Crystal; Case; Theory; Remark; Activation energy from the adsorbed reactant [eV]
reaction Ru(cyclo[CCHCHCHCHCH])(tmm)* → Ru(tmm)* + cyclo[CCHCHCHCHCH]* on Ru(0001); tmm: trimethylenemethane; rev-vdW-DF2; this method missed its lab check; 0.81